Formula, Case, Method, Remark, "Adsorption energy for molecular (undissociated) adsorption, negative if favorable [eV]"
"NH2/H-terminated Si(100)-(2×1) (one of each per dimer, all NH2 on the same side of the dimer row)", "aniline adsorbed, 1.18 nm² cell", rev-vdW-DF2//r2SCAN+rVV10, not checked against measurements, -0.64
a-Al2O3 (7.2 OH/nm²), "MoO2Cl2 adsorbed on a full inhibitor layer of 1-octanethiol (bound by OctSH + OH* → C8H17S* + H2O; 4.5 per nm²), less one molecule per cell,, 1.11 nm² cell", r2SCAN+rVV10, not checked against measurements; includes a rearrangement of the surface; one patch of a glass that a learned potential made; the slab has a lower form, -0.97
bare W(110), "HfCl4 adsorbed on a full inhibitor layer of trimethylamine (bound by NMe3 → C3H8N* + ½ H2; 3.4 per nm²), less one molecule per cell,, 1.48 nm² cell", optB88-vdW//r2SCAN+rVV10, not checked against measurements, -0.66
TiN(111):NH (one NH in each N site of the next layer to grow), "H2 adsorbed, 0.93 nm² cell", RPBE//r2SCAN+rVV10, not checked against measurements, 0.03
a-SiO2 (4.1 OH/nm²), "bis(tert-butylimido)bis(dimethylamido)molybdenum adsorbed on a full inhibitor layer of trimethoxy(propyl)silane (bound by Si(nPr)(OMe)3 + H* → SiC5H13O2* + CH4O; 2.8 per nm²), 1.45 nm² cell", ωB97M-V//r2SCAN+rVV10, not checked against measurements; one patch of a glass that a learned potential made; the slab has a lower form, -0.96
pristine Ru(0001), "(diisopropylamino)silane adsorbed, 1.01 nm² cell", rev-vdW-DF2//r2SCAN+rVV10, "this method missed its lab check on desorption; a lower, reacted state exists", -0.83
pristine Mo(110), "MoO2Cl2 adsorbed on a full inhibitor layer of phenol (bound by phenol → C6H5O* + ½ H2; 2.6 per nm²), 1.54 nm² cell", optB88-vdW//r2SCAN+rVV10, not checked against measurements, -0.68
amorphous Si3N4 with 4.3 NH2 and 4.3 NH per nm², "H2O adsorbed on a full inhibitor layer of CF3COOH (bound by CF3COOH + NH2* → C2O2F3* + NH3; 3.4 per nm²), 1.16 nm² cell", rev-vdW-DF2//r2SCAN+rVV10, r2SCAN+rVV10 missed its lab check on layers' densities and losses; one patch of a glass that a learned potential made; the slab has a lower form, -0.57
bare Cu(111), "tris(dimethylamino)(methyl)silane adsorbed, 0.88 nm² cell", rev-vdW-DF2//r2SCAN+rVV10, this method missed its lab check on desorption, -0.60
a-HfO2 (6.7 OH/nm²), "tetrakis(tert-butoxo)hafnium adsorbed on a full inhibitor layer of trimethoxy(propyl)silane (bound by Si(nPr)(OMe)3 + H* → SiC5H13O2* + CH4O; 2.5 per nm²), 1.19 nm² cell", optB88-vdW//r2SCAN+rVV10, not checked against measurements; crowded by its periodic images; one patch of a glass that a learned potential made, -1.28